Compound & Space group & Functional & Result \\
\hline
Ga3O3N & R-3m & DFT-r2SCAN & nearest neighbours (Ga–N) 1.89 Å; nearest neighbours (Ga–O) 1.91 Å \\
CaLa & Pmmn & DFT-r2SCAN & nearest neighbours (Ca–Ca) 3.76 Å; nearest neighbours (La–La) 3.76 Å \\
Ca4Co2NiC5 & C2/m & DFT-r2SCAN & nearest neighbours (C–C) 1.30 Å; nearest neighbours (Co–C) 1.81 Å; nearest neighbours (Ni–C) 1.85 Å; nearest neighbours (Ca–C) 2.55 Å \\
C22H40N6NiO2 & P-1 & r2SCAN+rVV10 & nearest neighbours (N–H) 1.02 Å; nearest neighbours (H–C) 1.09 Å; nearest neighbours (N–C) 1.19 Å; nearest neighbours (C–O) 1.21 Å; nearest neighbours (N–Ni) 2.07 Å \\
ZrAu2 & I4/mmm & DFT-r2SCAN & nearest neighbours (Au–Au) 2.91 Å; nearest neighbours (Zr–Au) 2.93 Å \\
MgZnSi2P4 & I-4 & DFT-r2SCAN & nearest neighbours (Si–P) 2.25 Å; nearest neighbours (Zn–P) 2.40 Å; nearest neighbours (Mg–P) 2.50 Å \\
Ac3NiGa2O9 & P-3m1 & r2SCAN+U & nearest neighbours (Ga–O) 1.96 Å; nearest neighbours (Ni–O) 1.97 Å; nearest neighbours (Ac–O) 2.75 Å \\
C15H18N4O2 & P-1 & r2SCAN+rVV10 & nearest neighbours (H–O) 0.99 Å; nearest neighbours (C–H) 1.08 Å; nearest neighbours (C–N) 1.32 Å; nearest neighbours (C–O) 1.36 Å; nearest neighbours (C–C) 1.37 Å \\
Li10Se4S & R-3m & DFT-r2SCAN & nearest neighbours (Li–S) 2.46 Å; nearest neighbours (Li–Se) 2.57 Å \\
Cs6PbF8 & R-3 & DFT-r2SCAN & nearest neighbours (Pb–F) 2.47 Å; nearest neighbours (Cs–F) 2.97 Å \\
half-Heusler LuNiBi & - & DFT-r2SCAN & nearest neighbours (Lu–Ni) 2.75 Å; nearest neighbours (Ni–Bi) 2.75 Å \\
Ta2Co2Al & P4/mbm & DFT-r2SCAN & nearest neighbours (Ta–Co) 2.48 Å; nearest neighbours (Co–Al) 2.69 Å \\
Mg3HfZr3 & P6_3/m & DFT-r2SCAN & nearest neighbours (Hf–Zr) 3.10 Å; nearest neighbours (Mg–Zr) 3.10 Å \\
Sr3CoTaO7 & Aea2 & r2SCAN+U & nearest neighbours (Co–O) 1.86 Å; nearest neighbours (Ta–O) 1.90 Å; nearest neighbours (Sr–O) 2.33 Å \\
YMgIn & P6_3/mmc & DFT-r2SCAN & nearest neighbours (Mg–In) 2.83 Å; nearest neighbours (Y–Mg) 3.36 Å \\
C15H22O2 & C2 & r2SCAN+rVV10 & nearest neighbours (C–H) 1.09 Å; nearest neighbours (C–O) 1.23 Å; nearest neighbours (C–C) 1.35 Å \\